BiSbSe3 in R3m, rhombohedral
functional: PET-MAD-S 1.6+D3(BJ) (machine-learned potential)
lowest optical phonon at the zone centre (negative if imaginary): 45.61 cm⁻¹

ordered CdS0.5Se0.5 in P-4m2, tetragonal, +2% uniaxial deformation along [100]
functional: PBE
lowest optical phonon at the zone centre (negative if imaginary): 45.88 cm⁻¹

β-germanium(IV) nitride
functional: r²SCAN
lowest optical phonon at the zone centre (negative if imaginary): 112.6 cm⁻¹
mean electronic relative permittivity: 4.772

SnSi5 in Imm2, orthorhombic, (001)-plane biaxial strain: -3%
functional: PET-OMAD-S (machine-learned potential)
lowest optical phonon at the zone centre (negative if imaginary): 76.55 cm⁻¹

MoVN2 in Pmm2, orthorhombic
functional: MACE-MPA-0 (machine-learned potential)
lowest optical phonon at the zone centre (negative if imaginary): 170.2 cm⁻¹

RbSbF6 in R-3
functional: PBE
lowest optical phonon at the zone centre (negative if imaginary): 75.21 cm⁻¹

CeOS in F-43m
functional: PBE
lowest optical phonon at the zone centre (negative if imaginary): 116.0 cm⁻¹
birefringence (extraordinary less ordinary index): 0.000

K3TaO8 in I-42m
functional: r²SCAN
lowest optical phonon at the zone centre (negative if imaginary): 43.20 cm⁻¹
mean electronic relative permittivity: 2.603
long-wavelength refractive index (mean over directions): 1.613
birefringence (extraordinary less ordinary index): 0.020

InBaNaP2 in P-4m2, tetragonal
functional: PET-OMAD-S (machine-learned potential)
lowest optical phonon at the zone centre (negative if imaginary): -58.00 cm⁻¹

CdSnS2 in P4/mmm, tetragonal, +1% uniaxial deformation along [100]
functional: PET-OMAD-S (machine-learned potential)
lowest optical phonon at the zone centre (negative if imaginary): 50.48 cm⁻¹

Ru4Mn2MoZr in R-3m, rhombohedral
functional: PET-OMat-S (machine-learned potential)
lowest optical phonon at the zone centre (negative if imaginary): 96.49 cm⁻¹

Zr2AlKO6 in Fm-3m, cubic
functional: MACE-MPA-0 (machine-learned potential)
lowest optical phonon at the zone centre (negative if imaginary): -252.8 cm⁻¹

ordered Si1.5Sn0.25Ge0.25C in P1, triclinic
functional: PET-OMat-S (machine-learned potential)
lowest optical phonon at the zone centre (negative if imaginary): 73.41 cm⁻¹

pyrochlore Y2Hf2O7 in Fd-3m
functional: PBEsol
lowest optical phonon at the zone centre (negative if imaginary): 47.58 cm⁻¹

Pb3S2Se in P-3m1, trigonal
functional: PBEsol
lowest optical phonon at the zone centre (negative if imaginary): 46.51 cm⁻¹

SnCdO2 in I4mm, tetragonal, using the MgSnO2 cell parameters
functional: PBE+D3(BJ)
lowest optical phonon at the zone centre (negative if imaginary): 120.7 cm⁻¹